crystal  symmetry  case  method  remark  result  measured
scandium indium telluride Sc$_{4}$In$_{3}$Te  Cmmm, #65  -  PBEsol  -  volume 24.1 Å³/atom  -
NiSi2P3  Cm  -  PET-OMat-S (machine-learned potential)  -  volume 17.5 Å³/atom  -
C$_{22}$H$_{14}$N$_{2}$O$_{2}$S  C2/c, #15  biaxially strained by +0.8% in the (100) plane  PBE0-1/3  -  theoretical band gap 3.83 eV  -
Fe  Fm-3m  +3.6% shear strain between [001] and [110]  rVV10  -  density of states within about 0.2 eV of the Fermi level 1.490 states/eV per atom; mean Fermi velocity 3.776 10⁵ m/s; spin polarisation near the Fermi level 3.86 %; largest spin moment on one atom 0.887 μB; energy relative to the unstrained cell 15.05 meV/atom; shear stress 7.348 GPa  unstrained Fe (γ (fcc)): ordered moment 0.7 μB (for Fe, precipitates in fcc copper, 1.5-4.6 K, neutron diffraction)
MnCN$_{2}$  P6$_{3}$/mmc, #194  -  r2SCAN  not the ground state  mean electron mass 0.85 m_e  -
VKCsF$_{2}$Br$_{4}$  I$\bar{4}$m2, #119  -  SevenNet-0 (machine-learned potential)  without LO-TO splitting  top optical phonon 638 cm-1  -
Cr$_{2}$Ir$_{3}$ intermetallic  I4/mmm, #139  -  SevenNet-l3i5 (machine-learned potential)  -  volume 13.5 Å³/atom  -
Sc$_{2}$GeO$_{5}$  C2/c, #15  uniaxial [010] strain of +2%  r2SCAN+rVV10  -  mean electron mass 0.75 m_e  -
In$_{3}$AsS$_{3}$  Cm, #8  -  v2-sregTM  -  mean electron mass 0.13 m_e  -
ordered Mg$_{0.2}$Zn$_{0.8}$Se$_{0.8}$Te$_{0.2}$  Imm2, #44  biaxially strained by -1.2% in the (001) plane  PBEsol  doubtful  hole mass (harmonic mean over directions) 0.277 m_e  -
L12 TiPd3  Pm-3m  +2.4% biaxial strain in the (111) plane, other dimensions held  r2SCAN  -  energy relative to the unstrained cell 23.09 meV/atom; mean in-plane stress, positive in tension 9.747 GPa  -
cadmium zinc selenide CdZn$_{6}$Se$_{7}$  R3m, #160  biaxially strained by +0.75% in the (0001) plane  DD-RSH-CAM  -  theoretical smallest direct gap 2.208 eV  -
SnZrSe$_{2}$S$_{2}$  P$\bar{4}$, #81  under an applied pressure of 3 GPa  LDA  doubtful  hole mass (harmonic mean over directions) 1.049 m_e  -
rhodium zinc antimonide Rh$_{4}$Zn$_{3}$Sb  I4/mmm, #139  -  r2SCAN  -  theoretical band gap 0.00 eV  -
scandium cesium selenide ScCsSe$_{2}$  R$\bar{3}$m, #166  -  PBEsol  -  elastic constant C13 25.25 GPa; elastic constant C33 91.86 GPa; elastic constant C44 27.52 GPa; Poisson's ratio (Hill average) 0.247; longitudinal speed of sound in a polycrystal 3.929 km/s; transverse speed of sound in a polycrystal 2.276 km/s  -
ordered Ga$_{0.625}$Al$_{0.375}$P  R3m, #160  -  PBEsol+D3  doubtful: it includes the strain energy of another functional's geometry  energy of formation -0.46 eV/atom  -